Within DFT-r2SCAN, SrAu2P4 in Fddd is found to have a volume of 22.3 A^3/atom.
Within r2SCAN+rVV10, CuMnNiSe₃ in P2₁/m is found to have a volume of 19.1 A^3/atom.
Within r2SCAN+rVV10, Ce₂NpRb₃S₆ in C2/m is found to have a volume of 29.3 A^3/atom.
Within r2SCAN+rVV10, CsNpTiS4 in P-1 is found to have a volume of 28.7 A^3/atom.
C₂₄H₃₆CoN₂O₈ in P1 was studied in r2SCAN+rVV10, where its volume equals 8.6 A^3/atom.
Si(CN2)2 in Pn-3m was studied in DFT-r2SCAN, where its volume equals 20.9 A^3/atom.
Within r2SCAN+rVV10, PrSe₆Tl₃Y₂ in C2/m is found to have a volume of 29.3 A^3/atom.
Within DFT-r2SCAN, F₇PuRb₃ in Cm is found to have a volume of 21.3 A^3/atom.
Br₅ClPd₂ in Amm2 was studied in r2SCAN+rVV10, where its volume equals 26.4 A^3/atom.
AsBaF in C2/m was studied in r2SCAN+rVV10, where its volume equals 24.3 A^3/atom.
LiBa2PtO6 in Fm-3m was studied in DFT-r2SCAN, where its volume equals 13.3 A^3/atom.
CuIrSr₃ in Pmmn was studied in DFT-r2SCAN, where its volume equals 30.4 A^3/atom.
Within r2SCAN+rVV10, GeKS₃Y in P2₁/m is found to have a volume of 26.3 A^3/atom.
C₃₀H₈F₁₀N₄ in P1̄ was studied in r2SCAN+rVV10, where its volume equals 10.2 A^3/atom.
Within DFT-r2SCAN, Co₃Y₄Zn in Pmm2 is found to have a volume of 21.6 A^3/atom.
Within DFT-r2SCAN, NbTa₄ in I4/m is found to have a volume of 18.0 A^3/atom.